Simulation summary

Calculations on Ti4Co3IrBi4 intermetallic (P-43m, cubic) with DFT (r2SCAN) yield a ΔE$_{f}$ of -0.35 eV/atom.